one HCl molecule on free-standing monolayer h-BN with a triangular 16-atom hole (ten B and six N) whose 12 rim atoms are replaced by O (the relaxed defect's two sides differ, and one is called the upper) was studied in rev-vdW-DF2 on r²SCAN+rVV10 geometries (remark: r2SCAN+rVV10 missed its lab check on the few such cases measured; partly strain, at r2SCAN+rVV10's lattice constant), where its permeation barrier measured from the upper-side physisorbed state equals 0.098 eV.